DFT results

* graphite (carbon) (P63/mmc), (0001) plane strained biaxially by +3%: vdW-DF elastic strain energy 54.59 meV per atom, mean in-plane normal stress in the tension-positive convention 29.05 GPa
* Zr3Co3Ge2Si (P-6): PBEsol ΔEf -0.77 eV per atom
* Ga4Al2P3As3 (Cm), +3% uniaxial strain along [010]: PBE volume 22.6 Å³ per atom
* rock-salt TiN (Fm-3m), +0.5% uniaxial strain along [111]: r2SCAN density of states N(E) averaged over approximately EF ± 0.2 eV 0.414 states/eV per atom, ⟨vF⟩ 7.209 10⁵ m/s
* Ga5AlP6 (Cm), (001) plane strained biaxially by +4.5%: PBEsol harmonic average of the effective mass of holes over crystal directions 0.275 m_e, elastic strain energy 37.04 meV per atom, mean in-plane normal stress in the tension-positive convention 6.288 GPa
* ordered InAl0.5Ga0.5O3 (R3), (0001) plane strained biaxially by -1.2%: PBE elastic strain energy 4.119 meV per atom, mean in-plane normal stress in the tension-positive convention -4.688 GPa
* W3NbO8 (P2/m): PBE ΔEf -2.00 eV per atom
* CrSnTe3, sheet: HSE03 theoretical band gap Eg 0.71 eV
* RuNi2Pb (Fm-3m): PBE volume 14.6 Å³ per atom
* ordered Ga0.5Al0.5N (P3m1), +1% [1-100] uniaxial strain: PET-OMat-S+D3(BJ) (machine-learned potential) elastic strain energy 1.075 meV per atom, uniaxial stress (+ tensile, − compressive) 3.148 GPa
* CdHgBe3Se5 (Imm2), +2.4% uniaxial strain along [100]: vdW-DF2 (remark: doubtful: it includes the strain energy of another functional's geometry) elastic strain energy 25.42 meV per atom
* HfCoPtSi2 (I-4m2): SevenNet-0 (machine-learned potential) isotropic shear modulus μ (Hill approximation) 37.17 GPa, Hill-averaged Young's modulus 105.5 GPa, elastic stiffness coefficient c11 242.7 GPa, elastic stiffness coefficient c12 198.1 GPa, elastic stiffness coefficient c13 192.9 GPa, elastic stiffness coefficient c33 322.7 GPa
* Cd3S2Se (P3m1): GW (G0W0 from LDA) theoretical band gap Eg 1.18 eV
* face-centered cubic elemental silver: PET-MAD-S 1.6 (machine-learned potential) isotropic shear modulus μ (Hill approximation) 30.06 GPa, Hill-averaged Young's modulus 80.57 GPa, elastic stiffness coefficient c11 107.1 GPa, elastic stiffness coefficient c12 72.35 GPa, elastic stiffness coefficient c44 43.40 GPa, polycrystalline Poisson's ratio ν (Hill average) 0.340; vs measured: shear modulus 30.3 GPa (293 K, isotropic aggregate), Young's modulus 82.7 GPa (fcc), C11 124 GPa (fcc, 298 K), C12 89.7 GPa (fcc, single crystal, 298 K), C44 46 GPa (cubic, single crystal, 298 K), Poisson's ratio 0.367 (fcc)
* lithium indate (I41/amd), (001) plane strained biaxially by -1.2%: PET-MAD-S 1.6 (machine-learned potential) minimum optical phonon frequency ω_min at the Γ point (imaginary modes negative) 129.3 cm⁻¹
* CsCl-type MgAu, (111) plane strained biaxially by -3%: PET-OMat-S (machine-learned potential) elastic strain energy 17.32 meV per atom, mean in-plane normal stress in the tension-positive convention -5.308 GPa
* SnMgO2, isolated sheet, both in-plane lattice constants changed by -2%: PET-MAD-S 1.6 (machine-learned potential) elastic strain energy 3.915 meV per atom, average in-plane stress (tensile positive) -2.291 N/m
* Pd (Im-3m): optB86b-vdW density of states N(E) averaged over approximately EF ± 0.2 eV 1.286 states/eV per atom, ⟨vF⟩ 4.749 10⁵ m/s, energy relative to hcp 14.73 meV per atom
* ordered Mo0.75W0.25Te2 (Imm2): SCAN (remark: doubtful: it includes the strain energy of another functional's geometry) ΔEf -0.21 eV per atom
* HfSnO4 (Cmmm), (001) plane strained biaxially by +2.4%: PBE volume 13.2 Å³ per atom
* LaH2F (P6/mmm), +0.8% [11-20] uniaxial strain: WC theoretical band gap Eg 2.38 eV
* ordered Sc0.8In0.2N (I4/mmm): SevenNet-l3i5+D3(BJ) (machine-learned potential) minimum optical phonon frequency ω_min at the Γ point (imaginary modes negative) 108.3 cm⁻¹
* CdSiBi2 (P3m1): MACE-MPA-0 (machine-learned potential) elastic stiffness coefficient c44 4.02 GPa, polycrystalline Poisson's ratio ν (Hill average) 0.465, speed of sound (longitudinal, polycrystalline) 2.231 km/s, transverse wave speed cT in a polycrystalline solid 0.569 km/s, Debye temperature from elastic wave velocities 58.81 K
* Ag5CuSn2 (Pmm2), -3% [100] uniaxial strain: MACE-MPA-0 (machine-learned potential) elastic strain energy 3.066 meV per atom, uniaxial stress (+ tensile, − compressive) -1.787 GPa
* KMgAs (P4/nmm): PET-OMat-S (machine-learned potential) bulk modulus B0 26 GPa
* calcium hydride chloride (P63/mmc): PBEsol theoretical band gap Eg 3.38 eV
* SnTeSe, sheet: PBE WF 5.21 eV
* Ba4CuCrO6 (Cmcm): PBE+U ΔEf -2.45 eV per atom
* Mg3CdZn2O6 (P3m1), P = 5 GPa: PBEsol volume change -2.841 %
* GaAsP2Te6 (R3): rVV10 (remark: without LO-TO splitting) highest Γ-point phonon frequency 363 cm⁻¹
* InAuO (Cmme), P = 9 GPa: r2SCAN theoretical band gap Eg 0.00 eV
* CoSeO4F (C2/c): PBE+U ΔEf -1.30 eV per atom